First-principles data

compound & case & theory & remark & result \\
\hline
H-passivated diamond(111), one H on each top C atom & etch step (*C)3CH + H2O(g) + H2O(g) → (*C)3C(OH) + H2(g) + H2O(g) (H2O replacing H, with a second H2O as the proton's relay), simulation box with 0.88 nm² in-plane area & r2SCAN+rVV10 & - & ZPVE term in ΔE$_{r}$ (sep. reactants → sep. products) -0.21 eV \\
GaN(0001)-(2×2)-Ga_ad, clean surface & reaction Zn(C2H5)2(g) → ZnC2H5* + C2H5* (dissociative adsorption; ZnC2H5 goes to the Ga rest atom and C2H5 to the Ga adatom) at an adatom and the nearest rest atom (bare Ga and bare Ga), slab model with a 1.05 nm² lateral cell & r2SCAN+rVV10 & one fragment hasn't reached its own site; other bonds change too & ZPE(product) − ZPE(separated reactants) 0.01 eV \\
clean (111) surface of nickel & etch step Cl2(g) → 2 Cl (each on 3 Ni) (Cl2 breaking its Cl-Cl bond), periodic surface cell, 0.83 nm² in area & r2SCAN+rVV10 & - & ZPVE correction to ΔE$_{rxn}$ (product relative to separated reactants) 0.03 eV \\
amorphous CaMgSi2O6 & reaction Mg-O + HF → Mg-F + H-O of one molecule with one Mg-O bond, at one 1.97 Å bond picked as typical, with the attacked Mg bonded to 4 O, and the leaving O to 1 Si and 2 Mg at angles of 112° and 125° to the bond & r2SCAN+rVV10 & a learned potential made the glass; other bonds change too; the molecule falls apart with no barrier; the attacked bond doesn't fully break & zero-point vibrational energy correction to the reaction energy (isolated molecule and bare glass as reactants) 0.10 eV \\
α-AlF3(01-12) at its fivefold site & ligand transfer F* + TiCl4 → Cl* + TiFCl3, which hands Cl to a top Al atom (originally bonded to 5 F; already with 2 Cl in place of as many F), 1.92 nm² cell & r2SCAN+rVV10 & other bonds change too; the ligand ends on another atom & zero-point correction to ΔE$_{r}$, non-interacting reactants to non-interacting products -0.01 eV \\
glassy Hf$_{2}$Si$_{2}$O$_{5}$N$_{2}$ & reaction Si-O + H2 → Si-H + H-O of one molecule with one Si-O bond, a single typical 1.63 Å bond between the attacked Si (bound to 1 O, 3 N) and the leaving O (bound to 2 Si, bond angle 132°) & r2SCAN+rVV10 & a learned potential made the glass; the attacked bond doesn't fully break & zero-point vibrational energy correction to the reaction energy (isolated molecule and bare glass as reactants) 0.26 eV \\
bare (110)-oriented GaP substrate & etch step *PH2 + *PH → *P + PH3(g) (PH3 forming from PH2 and a neighbouring PH; once the site has reacted with 3 HCl), simulation box with 1.25 nm² in-plane area & r2SCAN+rVV10 & the initial surface may have a lower form; the product's form varies between like surfaces & zero-point contribution to the reaction energy, to separated products -0.09 eV \\
amorphous Si$_{3}$N$_{4}$ slab bearing 4.3 NH$_{2}$ and 4.3 NH per square nanometer of surface & etch step (*N)3Si(OH) + H2O(g) + H2O(g) → (*N)2Si(OH)2 + *NH + H2O(g) (H2O breaking the Si-N back bond, with a second H2O as the proton's relay), Si site with initial bond lengths Si-O 1.65 Å and Si-N 1.74, 1.75, 1.77 Å, breaking the 1.75 Å bond, 1.16 nm² cell & r2SCAN+rVV10 & its edge-sharing tetrahedra may be unusually reactive; one patch of a glass that a learned potential made; one site of one small amorphous model; the surface is metastable, as it has a lower form & ZPVE term in ΔE$_{r}$ (sep. reactants → sep. products) 0.12 eV \\
amorphous SiO$_{2}$ surface bearing 4.1 OH per square nanometre & etch step (*O)3Si(OH) + HF(g) → (*O)2SiF(OH) + *OH (HF breaking the Si-O back bond, with a neighbouring group of the surface as the proton's relay), initial first coordination shell of one Si: four O neighbors at 1.60, 1.63, 1.64, 1.64 Å, in-plane cell area 1.45 nm² & r2SCAN+rVV10 & one patch of a glass that a learned potential made; one site of one small amorphous model; the surface is metastable, as it has a lower form & ZPVE correction to ΔE$_{rxn}$ (product relative to separated reactants) 0.09 eV \\
otherwise H-covered Ge(001) with a (2×1) reconstruction & reaction F* + H* → HF(g) (recombinative desorption) at facing atoms of two dimer rows (Ge-F and Sn-H), slab model with a 2.56 nm² lateral cell & r2SCAN+rVV10 & a state with two lone dangling bonds may have a lower, spin-polarized form & ZPE(separated products) − ZPE(initial state) 0.02 eV \\
glassy La$_{2}$Si$_{2}$O$_{7}$ & reaction La-O + HBr → La-Br + H-O of one molecule with one La-O bond, at one representative 2.46 Å La–O bond, attacked La coordinated by 6 O, leaving O by 1 Si and 2 La at 120° and 132° to that bond & r2SCAN+rVV10 & a learned potential made the glass; other bonds change too; the molecule falls apart with no barrier; includes a lasting rearrangement of the glass & zero-point vibrational energy correction to the reaction energy (isolated molecule and bare glass as reactants) 0.17 eV \\
H-terminated Si$_{0.5}$Ge$_{0.5}$(100)-(2×1) with one H per dimer atom & etch step (*Ge)2(*SiH)Ge• + IF5(g) → (*Ge)2(*SiH)GeF + IF4(g) (the dangling bond taking F from IF5), simulation box with 1.22 nm² in-plane area & r2SCAN+rVV10 & one random arrangement of the alloy; other bonds change too & ZPVE term in ΔE$_{r}$ (sep. reactants → sep. products) -0.06 eV \\
glassy La$_{2}$O$_{3}$ & reaction La-O + CH3OH → La-OCH3 + H-O of one molecule with one La-O bond, at one 2.36 Å bond chosen for a low-lying TS, where the attacked La has 6 O neighbors and the leaving O has 4 La, at 98°, 102° and 103° to the bond & r2SCAN+rVV10 & a learned potential made the glass; other bonds change too; the molecule falls apart with no barrier; the attacked bond doesn't fully break & zero-point vibrational energy correction to the reaction energy (isolated molecule and bare glass as reactants) 0.02 eV \\
hydroxylated monoclinic ZrO2(-111), with 4.5 bridging OH per nm² & reaction O-H* + TaCl5 → O-TaCl4* + HCl (first ligand exchange), 1.33 nm² cell & r2SCAN+rVV10 & - & change in the reaction energy on including ZPE, for separated reactants going to separated products -0.13 eV \\
glassy WO$_{3}$ & reaction W-O + HBr → W-Br + H-O of one molecule with one W-O bond, at one 1.7 Å bond picked for a low transition state, with the attacked W bonded to 4 O, and the leaving O to 1 W & r2SCAN+rVV10 & a learned potential made the glass; other bonds change too; its cells are open ones, with large voids; the molecule splits at another bond first; the attacked bond doesn't fully break & zero-point vibrational energy correction to the reaction energy (isolated molecule and bare glass as reactants) 0.14 eV \\
bare Si(111), with adatoms and rest atoms (2×2) & etch step ClF3(g) → ClF2 (on 1 Si) + F (on 1 Si) (ClF3 breaking its Cl-F bond), 1.54 nm² cell & r2SCAN+rVV10 & - & ZPVE correction to ΔE$_{rxn}$ (product relative to separated reactants) 0.04 eV \\